Calculated properties

* monoclinic SnTaSe4 (P2/m), two-dimensional crystal, 2 layers: DFT (LDA) work function 5.59 eV
* CuAu-ordered Ga2AsP (P-4m2): DFT-PBE bulk modulus 68 GPa
* tetragonal NiVHfSi2(100) slab (I-4m2), 3.7 Å film: DFT-PBEsol work function 4.01 eV
* trigonal W2S3Te (P3m1), neutral missing S atom (v_S) (site 2 of 3), 24-atom cell: PBE+D3(BJ) calculated widest gap near the Fermi level 0.457 eV, calculated gap between filled and empty levels 0.457 eV